Calculated properties

Task: estimate the r2SCAN shifted to the HSE06 gap result for KBeCmF$_{6}$ [P2$_{1}$/m].
Answer: onset of direct absorption at 1 per μm 7.64 eV, computed onset above band gap 0.12 eV, onset of direct absorption at 10 per μm 9.24 eV, direct absorption at 589 nm 0.00 per μm and efficiency of an ideal solar cell 0.5 μm thick by direct absorption 0.0 %